Al segregated to the Σ11 (113)[11̄0] symmetric tilt GB in face-centred cubic Cu, solute coverage 1.18 atoms/nm² | DFT-PBEsol (remark: the same calculation in r2SCAN missed its lab check) | segregation energy at the most stable site, relative to the most stable site in bulk Cu (negative = bound) -0.12 eV